Calculated properties

KLiMn2O4 [Pmn21] was studied in r²SCAN+U+rVV10, where its E_hull (compound itself excluded from the hull) equals 18 meV atom⁻¹.
Ag(HF2)F2 [C2/m, no. 12] was studied in r2SCAN, where its net spin moment equals 0.0 μ_B/atom.
Within r²SCAN+D4, As4S4·2H2O [C2, no. 5] is found to have a net spin moment of 0.0 μ_B/atom.
Within r²SCAN+D4, LuCuSe2 [P21/c, no. 14] is found to have a net spin moment of 0.0 μ_B/atom.
Within r2SCAN, Ta4CN3 [R3m, no. 160] is found to have a density of 14.89 g/cm³, an E_hull (compound itself excluded from the hull) of 48 meV atom⁻¹, a cohesive energy of 7.87 eV/atom and a total DOS at the Fermi energy of 0.09 per eV per atom.
MgPtS2 [C2/m, no. 12] was studied in HSE06, where its calculated band gap equals 1.8 eV.
Within r2SCAN, Ti2SiO5 [I41/amd, no. 141] is found to have an average volume per atom of 12 Å3/atom.
SrCa(SO4)2 [Amm2] (start: r²SCAN) was studied in G0W0 from r²SCAN, where its min. E_g^dir (G0W0, r2SCAN start) equals 9.88 eV and its offset of the smallest direct gap above the band gap in G0W0 starting from r2SCAN equals 0.41 eV.
rhombohedral BiI3 was studied in r²SCAN+rVV10, where its calculated band gap equals 2.7 eV. As measured, it has a band gap of 1.73 eV (trigonal layered, bulk).
TlBiCu2O4 [Imm2, no. 44] was studied in r²SCAN+rVV10, where its maximal altermagnetic spin-splitting energy equals 0.19 eV, its mean altermagnetic band splitting equals 0.042 eV and its energy of the lowest non-altermagnetic order relative to the lowest altermagnetic order equals 13.6 meV per magnetic atom.
Within a learned potential, quasi-harmonic to first order, on a structure that the potential relaxed and DFT didn't, Sm2MoSiO8 [I-4m2] is found to have a coefficient of linear thermal expansion parallel to c at 300 K (machine learning force field) of 7.0 ppm/°C.
Within a study of an altermagnet's splitting in HSE06 (with r²SCAN's k-mesh correction), Cu2NiF6 [P21/c, no. 14] (remark: from a coarse k-mesh) is found to have an average altermagnetic spin splitting (HSE06) of 0.037 eV.